Q: What does DFT (r2SCAN) give for MoRh2Al3 (space group P4/mmm) (remark: doubtful: the cells may be in different spin or electronic states, so their differences needn't come from the stated change)?
A: The density of states within about 0.4 eV of the Fermi level is 0.495 states/eV per atom.

Q: What does PBEsol+DMFT give for Nb2Co (space group I4/mcm)?
A: The largest lasting moment of a d shell in the paramagnet is 0.086 μB, the largest instantaneous moment of a d shell is 1.746 μB and the mass enhancement of the quasiparticles is 1.167.

Task: estimate the PET-OMat-S (machine-learned potential) result for MnFeW$_2$P$_4$ (space group P$\bar{6}$m2) (superlattice period 2 + 2).
Answer: formation energy -0.5 eV/atom

Q: What does hybrid DFT (HSE06) give for WPd$_4$ (space group I4/m)?
A: The density of states within about 0.4 eV of the Fermi level is 0.500 states/eV per atom.

Q: What does SevenNet-l3i5 (machine-learned potential) give for NbZn$_2$Tl (space group P4/mmm)?
A: The formation energy is 0.1 eV/atom.

Task: estimate the LDA+SOC result for rock-salt InP (space group Fm-3m).
Answer: density of states within about 0.4 eV of the Fermi level 0.501 states/eV per atom

Task: estimate the hybrid DFT (HSE06) result for AgAlCl3I (space group P1).
Answer: formation energy -1.2 eV/atom

Q: What does MACE-MPA-0 (machine-learned potential) give for SrCaPd4Al2 (space group Pmm2) (1 + 1 superlattice)?
A: The elastic Debye temperature is 226.0 K.